First-principles data

r2SCAN+rVV10//rev-vdW-DF2 run on the reaction CH3OH* + Cl* → CH3O* + HCl* on Rh(111) precovered with 6.0 Cl per nm², 1.01 nm² cell (remark: the same calculation in rev-vdW-DF2 missed its lab check on clean surfaces' barriers; the slab's lower magnetic state isn't used) finished: activation energy Ea (reference: reactants adsorbed separately) = 1.85 eV, reverse activation energy relative to the separately adsorbed products = 0.66 eV
r2SCAN+rVV10//rev-vdW-DF2 run on Langmuir–Hinshelwood step ZnF(a) + H(a) → Zn(a) + HF(a) on the (110) face of Mo (remark: the same calculation in rev-vdW-DF2 missed its lab check; probably too high; only an estimate, as no saddle converged) finished: activation energy Ea (reference: reactants adsorbed separately) = 1.76 eV
RPBE//rev-vdW-DF2 run on the reaction cyclo[C(C(CH2)2)CH(O)CHC(CH2)CHCH]* + O* → cyclo[C(C(CH2)2)CH(O)CHC(CH)CHCH]* + OH* on Ru(0001) finished: activation energy Ea (reference: reactants adsorbed separately) = 1.98 eV
RPBE//rev-vdW-DF2 run on reaction IrCp(CO)2* + H* → Ir(CO)2* + CpH* on Ir(111) (remark: the saddle is only one stage's, and another may be higher; a lower path, on which other bonds change too, may exist; DFT didn't follow the whole path) finished: activation energy Ea (reference: reactants adsorbed separately) = 1.15 eV
RPBE//rev-vdW-DF2 run on elementary step NH2* + O* → NH* + OH* on W(110) finished: activation energy Ea (reference: reactants adsorbed separately) = 1.23 eV